We ran r²SCAN + T-matrix and Boltzmann transport on the Ca(Ga) defect in ZB GaAs (charge -1, defect conc. 1E20 cm-3, w/o free-carrier scattering) (remark: this method missed its lab check on dopants that give free carriers; the defect's scattering is probably a little low) and found that its mean phonon-defect scattering rate (0.5 THz) is 0.21 ns⁻¹, its mean phonon-defect scattering rate (1 THz) is 7.6 ns⁻¹, its mean phonon-defect scattering rate (1.5 THz) is 190 ns⁻¹, its mean phonon-defect scattering rate (2 THz) is 100 ns⁻¹, its mean phonon-defect scattering rate (3 THz) is 56 ns⁻¹ and its mean phonon-defect scattering rate (4 THz) is 5.2 ns⁻¹. When the Sc(Sn) defect in rutile SnO₂ (space group P4₂/mnm) (charge -1, defect conc. 1E20 cm-3, w/o free-carrier scattering) is calculated with r²SCAN + T-matrix and Boltzmann transport (remark: this method missed its lab check on dopants that give free carriers; the defect's scattering is probably a little low), the mean phonon-defect scattering rate (1.5 THz) is 0.35 ns⁻¹, the mean phonon-defect scattering rate (2 THz) is 1.1 ns⁻¹, the mean phonon-defect scattering rate (3 THz) is 5.9 ns⁻¹, the mean phonon-defect scattering rate (4 THz) is 25 ns⁻¹, the mean phonon-defect scattering rate (6 THz) is 43 ns⁻¹ and the mean phonon-defect scattering rate (8 THz) is 44 ns⁻¹. We ran PBEsol (partly with r²SCAN force constants) + T-matrix and Boltzmann transport on the Fᵢ defect in c-Si (charge -1, defect conc. 1E20 cm-3, w/o free-carrier scattering) (remark: the same calculation in r2SCAN missed its lab check on dopants that give free carriers) and found that its mean phonon-defect scattering rate (1 THz) is 0.056 ns⁻¹, its mean phonon-defect scattering rate (1.5 THz) is 0.37 ns⁻¹, its mean phonon-defect scattering rate (2 THz) is 2.1 ns⁻¹, its mean phonon-defect scattering rate (3 THz) is 63 ns⁻¹, its mean phonon-defect scattering rate (4 THz) is 74 ns⁻¹ and its mean phonon-defect scattering rate (6 THz) is 120 ns⁻¹. When N on C's site in 3C-SiC (space group F-43m) (charge +1, no free-carrier scattering, 1e20 defects/cm³) is calculated with r²SCAN + T-matrix and Boltzmann transport (remark: this method missed its lab check on dopants that give free carriers; the defect's scattering is probably a little low; the change in the bonds probably reaches beyond the atoms calculated), the mean phonon-defect scattering rate (2 THz) is 0.0016 ns⁻¹, the mean phonon-defect scattering rate (3 THz) is 0.0092 ns⁻¹, the mean phonon-defect scattering rate (4 THz) is 0.034 ns⁻¹, the mean phonon-defect scattering rate (6 THz) is 0.28 ns⁻¹, the mean phonon-defect scattering rate (8 THz) is 1.6 ns⁻¹ and the mean phonon-defect scattering rate (12 THz) is 11 ns⁻¹. We ran HSE06 (partly with r²SCAN force constants) + T-matrix and Boltzmann transport on the Znᵢ defect in c-BN (charge +2, defect conc. 1E20 cm-3, w/o free-carrier scattering) (remark: the same calculation in r2SCAN missed its lab check on dopants that give free carriers; the defect's scattering is probably a little low; from a small supercell, whose images affect the defect strongly) and found that its mean phonon-defect scattering rate (3 THz) is 1.5 ns⁻¹, its mean phonon-defect scattering rate (4 THz) is 13 ns⁻¹, its mean phonon-defect scattering rate (6 THz) is 130 ns⁻¹, its mean phonon-defect scattering rate (8 THz) is 240 ns⁻¹, its mean phonon-defect scattering rate (12 THz) is 100 ns⁻¹ and its mean phonon-defect scattering rate (16 THz) is 190 ns⁻¹. We ran HSE06 (partly with r²SCAN force constants) + T-matrix and Boltzmann transport on the Ga(Al) defect in 2H-AlN (charge q = 0, n_def = 1×10²⁰ cm⁻³) (remark: the same calculation in r2SCAN missed its lab check) and found that its mean phonon-defect scattering rate (2 THz) is 0.37 ns⁻¹, its mean phonon-defect scattering rate (3 THz) is 2.7 ns⁻¹, its mean phonon-defect scattering rate (4 THz) is 16 ns⁻¹, its mean phonon-defect scattering rate (6 THz) is 190 ns⁻¹, its mean phonon-defect scattering rate (8 THz) is 61 ns⁻¹ and its mean phonon-defect scattering rate (12 THz) is 57 ns⁻¹. We ran PBEsol (partly with r²SCAN force constants) + T-matrix and Boltzmann transport on the C(Ga) defect in 3C-GaP (1×10²⁰ cm⁻³ defects in the -1 charge state, C displaced from the lattice site on relaxation, without phonon–carrier scattering) (remark: the same calculation in r2SCAN missed its lab check on dopants that give free carriers; the defect's scattering is probably a little low; from a small supercell, whose images affect the defect strongly) and found that its mean phonon-defect scattering rate (0.5 THz) is 0.031 ns⁻¹, its mean phonon-defect scattering rate (1 THz) is 0.61 ns⁻¹, its mean phonon-defect scattering rate (1.5 THz) is 4.9 ns⁻¹, its mean phonon-defect scattering rate (2 THz) is 38 ns⁻¹ and its mean phonon-defect scattering rate (3 THz) is 72 ns⁻¹. We ran r²SCAN + T-matrix and Boltzmann transport on the Cr(Ge) defect in zinc-blende Ge₀.₅Si₀.₅ (ordered supercell, q = 0, 2 unpaired spins, defect density 1e20 cm⁻³) (remark: this method missed its lab check; leaves out scattering by the defect's spin or reorientation; the real, disordered material conducts heat much less well) and found that its mean phonon-defect scattering rate (0.5 THz) is 0.029 ns⁻¹, its mean phonon-defect scattering rate (1 THz) is 0.48 ns⁻¹, its mean phonon-defect scattering rate (1.5 THz) is 2.8 ns⁻¹, its mean phonon-defect scattering rate (2 THz) is 13 ns⁻¹, its mean phonon-defect scattering rate (3 THz) is 89 ns⁻¹ and its mean phonon-defect scattering rate (4 THz) is 55 ns⁻¹. When the Sb(C) defect in C (space group Fd3̄m) (charge +1, defect conc. 1E20 cm-3, w/o free-carrier scattering) is calculated with PBEsol (partly with r²SCAN force constants) + T-matrix and Boltzmann transport (remark: the same calculation in r2SCAN missed its lab check on dopants that give free carriers; from a small supercell, whose images affect the defect strongly), the mean phonon-defect scattering rate (4 THz) is 9.9 ns⁻¹, the mean phonon-defect scattering rate (6 THz) is 690 ns⁻¹, the mean phonon-defect scattering rate (8 THz) is 220 ns⁻¹, the mean phonon-defect scattering rate (12 THz) is 72 ns⁻¹, the mean phonon-defect scattering rate (16 THz) is 120 ns⁻¹ and the mean phonon-defect scattering rate (24 THz) is 100 ns⁻¹. When the Ga(Mg) defect in B1 MgO (charge +1, defect conc. 1E20 cm-3, w/o free-carrier scattering) is calculated with r²SCAN + T-matrix and Boltzmann transport (remark: this method missed its lab check on dopants that give free carriers; the defect's scattering is probably a little low), the mean phonon-defect scattering rate (2 THz) is 0.35 ns⁻¹, the mean phonon-defect scattering rate (3 THz) is 2.3 ns⁻¹, the mean phonon-defect scattering rate (4 THz) is 13 ns⁻¹, the mean phonon-defect scattering rate (6 THz) is 170 ns⁻¹, the mean phonon-defect scattering rate (8 THz) is 59 ns⁻¹ and the mean phonon-defect scattering rate (12 THz) is 74 ns⁻¹. We ran HSE06 (partly with r²SCAN force constants) + T-matrix and Boltzmann transport on the Sc(Zn) defect in wurtzite ZnO (space group P6₃mc) (charge +1, defect conc. 1E20 cm-3, w/o free-carrier scattering) (remark: the same calculation in r2SCAN missed its lab check on dopants that give free carriers; the defect's scattering is probably a little low) and found that its mean phonon-defect scattering rate (1.5 THz) is 1.2 ns⁻¹, its mean phonon-defect scattering rate (2 THz) is 3.2 ns⁻¹, its mean phonon-defect scattering rate (3 THz) is 19 ns⁻¹ and its mean phonon-defect scattering rate (4 THz) is 14 ns⁻¹. We ran PBEsol (partly with r²SCAN force constants) + T-matrix and Boltzmann transport on V on In's site in ZnInGaO4 (space group R3m) (ordered model, charge +2, no free-carrier scattering, 1e20 defects/cm³) (remark: the same calculation in r2SCAN missed its lab check on dopants that give free carriers; the defect's scattering is probably a little low; the change in the bonds probably reaches beyond the atoms calculated; the real, disordered material conducts heat much less well) and found that its mean phonon-defect scattering rate (0.5 THz) is 0.082 ns⁻¹, its mean phonon-defect scattering rate (1 THz) is 1.1 ns⁻¹, its mean phonon-defect scattering rate (1.5 THz) is 6.2 ns⁻¹, its mean phonon-defect scattering rate (2 THz) is 23 ns⁻¹, its mean phonon-defect scattering rate (3 THz) is 100 ns⁻¹ and its mean phonon-defect scattering rate (4 THz) is 93 ns⁻¹. When the Oᵢ defect in wurtzite GaN (space group P6₃mc) (charge q = 0, n_def = 1×10²⁰ cm⁻³) is calculated with HSE06 (partly with r²SCAN force constants) + T-matrix and Boltzmann transport (remark: the same calculation in r2SCAN missed its lab check), the mean phonon-defect scattering rate (1 THz) is 0.80 ns⁻¹, the mean phonon-defect scattering rate (1.5 THz) is 6.1 ns⁻¹, the mean phonon-defect scattering rate (2 THz) is 39 ns⁻¹, the mean phonon-defect scattering rate (3 THz) is 100 ns⁻¹, the mean phonon-defect scattering rate (4 THz) is 56 ns⁻¹ and the mean phonon-defect scattering rate (6 THz) is 43 ns⁻¹. When the F(P) defect in zinc-blende AlP (space group F4̄3m) (neutral, off-site F, vacancy–interstitial-like, defect concentration 1×10²⁰ cm⁻³) is calculated with HSE06 (partly with r²SCAN force constants) + T-matrix and Boltzmann transport (remark: the same calculation in r2SCAN missed its lab check), the mean phonon-defect scattering rate (1 THz) is 0.30 ns⁻¹, the mean phonon-defect scattering rate (1.5 THz) is 2.0 ns⁻¹, the mean phonon-defect scattering rate (2 THz) is 10 ns⁻¹, the mean phonon-defect scattering rate (3 THz) is 120 ns⁻¹, the mean phonon-defect scattering rate (4 THz) is 94 ns⁻¹ and the mean phonon-defect scattering rate (6 THz) is 140 ns⁻¹. We ran HSE06 (partly with r²SCAN force constants) + T-matrix and Boltzmann transport on the O(As) defect in zinc-blende AlAs (1×10²⁰ cm⁻³ defects in the +1 charge state, O displaced from the lattice site on relaxation, without phonon–carrier scattering) (remark: the same calculation in r2SCAN missed its lab check on dopants that give free carriers; the defect's scattering is probably a little low) and found that its mean phonon-defect scattering rate (0.5 THz) is 0.039 ns⁻¹, its mean phonon-defect scattering rate (1 THz) is 0.74 ns⁻¹, its mean phonon-defect scattering rate (1.5 THz) is 5.1 ns⁻¹, its mean phonon-defect scattering rate (2 THz) is 29 ns⁻¹, its mean phonon-defect scattering rate (3 THz) is 78 ns⁻¹ and its mean phonon-defect scattering rate (4 THz) is 110 ns⁻¹. When the P(Si) defect in β-Si₃N₄ (q = -1, P relaxed off-site to a vacancy–interstitial-like geometry, no electron–phonon scattering, defect density 1e20 cm⁻³) is calculated with PBEsol (partly with r²SCAN force constants) + T-matrix and Boltzmann transport (remark: the same calculation in r2SCAN missed its lab check on dopants that give free carriers; the defect's scattering is probably a little low; this method makes the pure crystal's conductivity far too high), the mean phonon-defect scattering rate (2 THz) is 0.78 ns⁻¹, the mean phonon-defect scattering rate (3 THz) is 7.4 ns⁻¹, the mean phonon-defect scattering rate (4 THz) is 10 ns⁻¹, the mean phonon-defect scattering rate (6 THz) is 130 ns⁻¹, the mean phonon-defect scattering rate (8 THz) is 140 ns⁻¹ and the mean phonon-defect scattering rate (12 THz) is 120 ns⁻¹.